Computed values

Q: What does PBE0-D3(BJ)/SMD//B3LYP-D4 give for the aqueous cleavage of the Si-N bond of Si(CH3)(NH2)2-NHSiH3 (a cluster model of SiCN) by HF2⁻ (3 further explicit waters, etchant at 1 mol/L, an alternative to the lowest path found, associative path) (remark: this method missed its lab check; ωB97M-V's Si-N barriers are far below those from measured etch rates)?
A: The Gibbs energy of activation at 25 °C taken as the largest increase from the reactants or any preceding minimum is 70.8 kJ/mol.

Task: estimate the r2SCAN result for Lu-substituted wurtzite GaN (33.3% cation-site substitution) (σ = 0, monodomain, single SQS configuration, Ga32Lu16N48) (remark: the same calculation in r2SCAN+rVV10 missed its lab check).
Answer: d33 piezoelectric coefficient 13.0 pm/V, d31 piezoelectric coefficient -5.3 pm/V, d15 piezoelectric coefficient -3.7 pm/V and effective d33,f of a film clamped by its substrate, along c 7.39 pm/V

Task: estimate the transition-state theory with Eckart tunneling on r²SCAN-D4//ωB97X-D3(BJ) result for the gas-phase oxidative addition Pt(CH3)2(cod) + HI → PtH(CH3)2(cod)I (cod: 1,5-cyclooctadiene) (remark: the same calculation in ωB97M-V missed its lab check on rates; may be far slower at low pressure).
Answer: log10 of the bimolecular rate constant in cm³/(molecule·s) at 100 °C (high-pressure limit) -19.1, log10 of the bimolecular rate constant in cm³/(molecule·s) at 200 °C (high-pressure limit) -18.0, log10 of the bimolecular rate constant in cm³/(molecule·s) at 300 °C (high-pressure limit) -17.3 and log10 of the bimolecular rate constant in cm³/(molecule·s) at 400 °C (high-pressure limit) -16.8

Task: estimate the ωB97M-V//r²SCAN+rVV10 result for the reaction O-H* + MgCp2 → O-Mg(C5H5)* + CpH (first ligand exchange) on α-cristobalite SiO2(101) with 4.9 single silanols per nm² (1.63 nm² cell) (remark: r2SCAN+rVV10 missed its lab check on barriers).
Answer: activation barrier relative to the adsorbed state 0.48 eV, saddle-point energy relative to the separated reactants -0.35 eV, barrier for the back reaction of the adsorbed products 0.75 eV and overall energy barrier including desorption (largest rise from any state to a later one) 0.70 eV

Q: What does LAK on r²SCAN geometries give for a Zn atom (bonded to 4 O; 3.32 Å from the defect) at an O vacancy (charge +2; the missing O was bonded to 1 In and 4 Zn; nearest metals Zn at 2.0 Å, Zn at 2.0 Å, In at 2.3 Å, Zn at 2.8 Å and Zn at 2.9 Å) in amorphous oxide of In and Zn in the atomic ratio 1:3 (remark: such values missed their lab check; a learned potential made the glass)?
A: The nuclear quadrupole coupling constant C_Q of ⁶⁷Zn is -15.0 MHz.

Task: estimate the G0W0 from r²SCAN + r²SCAN+rVV10 relaxation energies result for the Ru(i) defect in arsenic(III) selenide in C2/m (remark: a lower state may be missing; less sure for a partly filled d or f shell; not converged with the cell's size; not checked against measurements).
Answer: transition level (+2/0) above E_v 0.52 eV

Task: estimate the RPBE on rescaled r²SCAN geometries result for Cl bound to the Al vacancy in titanium trialuminide in I4/mmm (lowest-energy Al site) (remark: not checked against measurements).
Answer: log₁₀ c_v for 50% Cl trapping at 100 °C (c_v in vacancies per host atom) -61.6, log₁₀ c_v for 50% Cl trapping at 400 °C (c_v in vacancies per host atom) -34.4 and log₁₀ c_v for 50% Cl trapping at 800 °C (c_v in vacancies per host atom) -21.8

Task: estimate the ωB97M-V//ωB97X-D3(BJ) result for the gas-phase dissociative ionization e⁻ + WO2(OEt)2 → WO2(OEt) + OEt⁺ (rearranged) + 2 e⁻ (remark: not checked against measurements).
Answer: thermochemical threshold E_th(0 K) 10.80 eV